Computed values

DFT (r2SCAN) run on RuFe₂Hf₃ in No. 123 finished: E_f = -0.4 eV atom⁻¹
DFT (r2SCAN) run on Au₂Cu₃Sc₄ in No. 12 finished: E_f = -0.4 eV atom⁻¹
DFT (r2SCAN) run on InAuTiMg in No. 99 finished: E_f = -0.4 eV atom⁻¹
r2SCAN+U run on Ta₄MnBa₃O₁₅ in No. 127 finished: E_f = -3.2 eV atom⁻¹
DFT (r2SCAN) run on ZnCu₁₄Ge in No. 38 finished: E_f = 0.0 eV atom⁻¹
DFT (r2SCAN) run on BiInTi₄ in No. 65 finished: E_f = -0.2 eV atom⁻¹
DFT (r2SCAN) run on InPd₂Tm₂ in No. 127 finished: E_f = -1.0 eV atom⁻¹
r2SCAN+rVV10 run on Mg₂Tl₃Cl₇ in No. 65 finished: E_f = -1.7 eV atom⁻¹